Task: estimate the DFT-r2SCAN result for Ca at the Σ5 (001) twist grain boundary in bcc Mo (one impurity atom per 0.99 nm²) (remark: this method missed its lab check).
Answer: segregation energy from a substitutional site in bulk Mo (negative if bound) (most stable site) -1.15 eV